* Ta₄ZnGaC₂ (#187), Cd atom occupying a Ga lattice site, substituted fraction x = 1/4: HSE substitution energy 0.90 eV
* pyrite PtN₂, Te atom occupying a Pt lattice site, substituted fraction x = 1/8: vdW-DF3-opt2 substitution energy 3.78 eV
* Y3GeTe2 (C2/m), I substituting for Te (site 1 of 3), 1 in 12: HSE substitution energy 1.42 eV
* Pb₂CdS₃ (#164), Br atom occupying a S lattice site (next to 3 Cd and 3 Pb), substituted fraction x = 1/27: GGA-PBEsol substitution energy 0.11 eV